Calculated properties

Q: What does HSEsol give for AlInSb2 (space group No. 115)?
A: The heat of formation is -0.22 eV atom⁻¹.

Q: What does r2SCAN meta-GGA give for Cd2Au3Ba(201) (space group No. 62)?
A: The surface formation energy is 0.64 J m⁻².